DFT results

Formula & Space group & Functional & Result \\
\hline
ordered Ba0.5Sr0.5S & P4/mmm & r2SCAN+rVV10 & V_zz at the Ba nucleus 0.00 ×10²¹ V/m²; V_zz at the Sr nucleus -0.111 ×10²¹ V/m²; EFG asymmetry parameter η at the Sr site 0.00; abs(C_Q) for Sr 0.817 MHz; highest-frequency Sr NQR line 0.136 MHz \\
ordered La2BiSb0.5As0.5 & P2/m & r2SCAN+rVV10 & formation enthalpy -1.5 eV atom⁻¹ \\
ordered NiGa0.8Al0.2 & P4/mmm & r2SCAN & formation enthalpy -0.4 eV atom⁻¹ \\
La2MgPd3P4 & P-4m2 & r2SCAN & average interband ε₂ between 800 and 2500 nm 21 \\
Sr2CrO4 & P21/m & r2SCAN+U shifted to the HSE06 gap & refractive index (589 nm, nearly ⊥ ab plane) 1.88; refractive index n along [010] at λ = 589 nm 1.90; index of refraction at 3° to the a-axis for a wavelength of 589 nm 2.02 \\
Cs2Cu(SeO4)2 & P-1 & r2SCAN+U & abs(C_Q) for Cu 49.8 MHz; highest-frequency Cu NQR line 24.9 MHz; V_zz at the Se nucleus -5.23 ×10²¹ V/m²; EFG asymmetry parameter η at the Se site 0.85 \\
CsAs4F13 & I-4 & r2SCAN & Pugh ratio (K/G) 2.33; speed of sound (longitudinal) 2.58 km s⁻¹; sound velocity v_T (shear mode) 1.35 km s⁻¹; average speed of sound 1.51 km s⁻¹; Θ_D 175 K; minimum phonon thermal conductivity 0.44 W/(m·K) \\
C13H15IO4 & P1 & HSE06 & computed minimum direct band gap 4.83 eV; computed E_g^SOC 4.77 eV; computed E_g^dir (with SOC) 4.82 eV \\
K3NaIrO6 & R-3c & HSE06 & computed band-gap energy 1.3 eV \\
ordered ZrGe0.75Si0.25 & Pm & r2SCAN & 3p-projected electron count per Si site in the occupied bands 2.8; normalized first moment of the occupied Si 3p projected density of states about E_F -3.62 eV \\
Th3Al2C2 & I4/mmm & r2SCAN & volume-specific absorption cross-section σ_abs/V of a small sphere in H₂O (400–700 nm) 16 μm²/μm³; volume-specific absorption cross-section σ_abs/V of a small sphere in H₂O (700–1350 nm) 4.0 μm²/μm³ \\
TiRuOsSi & F-43m & r2SCAN & DOS(E_F) (with SOC) 0.003 per eV per atom; E_coh with spin-orbit coupling 6.62 eV atom⁻¹ \\
KBa2V2F11 & C2/m & r2SCAN+U & average QTAIM charge of K 0.94 e; average QTAIM charge of Ba 1.74 e; average QTAIM charge of V 2.09 e; average QTAIM charge of F -0.78 e \\
Na3CrV2S6 & C2/m & r2SCAN & electron m* (∥ a) 0.57 mₑ; effective electron mass in the b direction 1.8 mₑ \\
Ca2Fe3B5 & C2 & r2SCAN & V_zz at the Ca nucleus -2.88 ×10²¹ V/m²; EFG asymmetry parameter η at the Ca site 0.45; abs(C_Q) for Ca 2.84 MHz; highest-frequency Ca NQR line 0.596 MHz \\
η-W3Co3N & - & r2SCAN & DOS(E_F) (with SOC) 0.61 per eV per atom; E_coh with spin-orbit coupling 5.97 eV atom⁻¹ \\
Cs2PbCrBr6 & I4/mmm & r2SCAN+U+rVV10 & V_zz at the Cr nucleus 9.90 ×10²¹ V/m²; EFG asymmetry parameter η at the Cr site 0.00; abs(C_Q) for Cr 35.9 MHz; highest-frequency Cr NQR line 18.0 MHz \\
La6PtZn5 & Cmmm & r2SCAN & interband contribution to ε_2 at 0.5 eV 71; interband contribution to ε_2 at 0.75 eV 47; interband contribution to ε_2 at 1 eV 34; interband contribution to ε_2 at 1.25 eV 29; interband contribution to ε_2 at 1.5 eV 25; interband contribution to ε_2 at 2 eV 21 \\
K2OsBr4Cl2 & C2/m & r2SCAN+rVV10 & total magnetic moment per atom 0.0 μ_B/atom \\
RbY2AgSe4 & Cmcm & r2SCAN+rVV10 & computed band-gap energy 1.5 eV \\
Cs2SbF8 & C2/m & HSE06 & computed minimum direct band gap 4.38 eV; computed E_g^SOC 4.38 eV \\
La6GeS5 & C2/m & r2SCAN+rVV10 & ρλ figure of merit along the worst transport axis 18.6 ×10⁻¹⁶ Ω m² \\
Mn2Pd8Ga & Immm & r2SCAN & computed band-gap energy 0.0 eV \\
Sr2Au5Ge3 & Ibam & r2SCAN & average QTAIM charge of Sr 1.47 e; average QTAIM charge of Au -0.69 e; average QTAIM charge of Ge 0.18 e \\
AgInP2Se6 & P-31c & r2SCAN+rVV10 shifted to the HSE06 gap & ordinary refractive index at 589 nm 3.35; refractive index for 589 nm light polarised parallel to the c-axis 2.83 \\
SrPt4Ga2 & P42/mnm & r2SCAN & unscreened plasma energy of the conduction electrons 4.94 eV; minimum Drude plasma frequency over polarization directions 3.71 eV; lowest plasmon energy 13.41 eV; solar absorptance at zero transmittance 42 %; luminous transmittance of a 10 nm thick film 21 %; hyperbolic window width 0.00 eV \\
Hf2As & Pnma & r2SCAN & unscreened plasma energy of the conduction electrons 3.21 eV; minimum Drude plasma frequency over polarization directions 2.19 eV; lowest plasmon energy 19.17 eV; solar absorptance at zero transmittance 47 %; luminous transmittance of a 10 nm thick film 24 %; hyperbolic window width 0.00 eV \\
La2PdPt3Si4 & P-4m2 & r2SCAN & L* value 72; CIELAB red-green coordinate a* 2; color parameter b* 5; CIE 1976 a,b chroma 5 \\
Y2CoS & Cmcm & r2SCAN & max. atomic-sphere spin moment m_s 1.51 Bohr magnetons \\
Ba2RuN3 & Cmce & r2SCAN & g(E_F) 0.45 per eV per atom \\
Zr3Tc2Al & P4/mmm & r2SCAN & ρλ figure of merit along the worst transport axis 27.2 ×10⁻¹⁶ Ω m² \\
cubic caesium perchlorate & - & HSE06 & computed band-gap energy 7.4 eV \\